Computed values

* sinoite (Si2N2O), interstitial Ru (Ru_i) diffusion, path: the lowest for long-range travel along one line, charge +1: r2SCAN (remark: a rival form or path lies close; the supercell may bias an open shell's anisotropy; not checked against measurements) lowest principal component of the activation elastic dipole tensor, transition state minus the orientation average of the ground state (positive if the crystal expands) 1.7 eV, second-largest eigenvalue of the migration dipole tensor P_sad − ⟨P_gs⟩, ground state averaged over its orientations, positive sign for dilation 3.5 eV, max. principal value of the migration dipole tensor, transition state minus orientational average of the ground state (> 0 for expansion) 9.3 eV
* O vacancy with 2 added H atoms near the monoclinic HfO2(001)/amorphous SiO2 interface, m-HfO2 side of interface 2, defect-interface separation 0.5 Å: HSE06 (remark: one site in one model; shallow levels aren't counted; the passivant doesn't stay bonded at the defect; a nearby site is lower; a lower state of another sort isn't counted; includes a wider rearrangement of the stack) stable charge q for E_F at the VBM of monoclinic HfO2 4 e, q_stable (E_F at CBM of m-HfO2) 0.00 e
* platinum germanide Pt3Ge (#140), r2SCAN-relaxed structure: r2SCAN (remark: the lattice has imaginary phonons at 295 K in one or more functionals) ballistic-limit conductance per cross-sectional area, current crossing the (001) plane 0.120 ×10¹⁵ S/m², ballistic-limit conductance per cross-sectional area, current crossing the (100) plane 0.135 ×10¹⁵ S/m², ballistic-limit conductance per cross-sectional area, current crossing the (110) plane 0.125 ×10¹⁵ S/m², ballistic-limit conductance per cross-sectional area, current crossing the (101) plane 0.133 ×10¹⁵ S/m², ballistic-limit conductance per cross-sectional area, current crossing the (111) plane 0.129 ×10¹⁵ S/m²
* otherwise clean, 2×1-reconstructed (001) face of silicon with rebonded steps of type SB, reaction H* + H* → H2(g) (recombinative desorption) at the two atoms of the upper terrace's last dimer (Si-H and Si-H), 4.73 nm² surface cell: r²SCAN+rVV10 (remark: the steps were kept buckled, though a level form with spins is lower in some methods) zero-point vibrational energy correction to the barrier height -0.11 eV
* amorphous Ga-Zn oxide (Ga:Zn = 1:5), O atom (bonded to 4 Zn; 3.09 Å from the defect) at an O vacancy (charge +2; the missing O was bonded to 1 Ga and 3 Zn; nearest metals Zn at 2.1 Å, Zn at 2.2 Å, Zn at 2.3 Å, Ga at 2.4 Å and Zn at 3.5 Å): HSE06 on r²SCAN geometries (remark: such values missed their lab check; a learned potential made the glass; includes a lasting rearrangement of the glass) C_Q (e²qQ/h) of ¹⁷O 2.60 MHz
* amorphous In-Ga-Zn oxide (In:Ga:Zn = 2:1:2), O atom (bonded to 3 In and 1 Ga; 2.62 Å from the defect) at interstitial H (charge -1; as H on metal; nearest metals In at 1.9 Å, In at 2.0 Å, Zn at 3.1 Å, Zn at 3.2 Å and In at 3.3 Å): HSE06 on r²SCAN geometries (remark: such values missed their lab check; a learned potential made the glass; the structure isn't a minimum in HSE06; usually not the lowest form at this charge) C_Q (e²qQ/h) of ¹⁷O 1.73 MHz
* alpha-Al2O3 (#167), defect pair of Hf substituting for Al and interstitial H (Hf_Al–H_i), charge -2, C1 symmetry, atom: the defect's H, with 1 Al and 1 Hf as neighbours: r2SCAN on-site force constant along the stiffest axis (all other atoms fixed) 12.5 eV/Å², self-force constant along the middle principal axis with the rest of the lattice frozen 11.2 eV/Å², on-site IFC (softest axis, other atoms fixed) 4.30 eV/Å², ΔZPE (H − D, harmonic approximation) 84 meV
* N_O in a-InGaZnO4, O site with Ga, Zn and In neighbors at 1.84, 1.96 and 2.19 Å in the pristine host, Fermi level at the CBM, relative to ½N2 and ½O2: HISS (remark: a learned potential made the glass; not checked against measurements, and a related check on crystals missed; one site in one model; includes a lasting rearrangement of the glass) E_form, charge state +1 6.42 eV, E_form, charge state -1 3.88 eV